Calculated properties

[CHGNet 0.3.0 (machine-learned potential)] Ag [C2/m], biaxial ε_∥ = +2.4%, (001) plane: energy relative to the unstrained cell = 3.223 meV/atom, mean in-plane stress, positive in tension = 1.098 GPa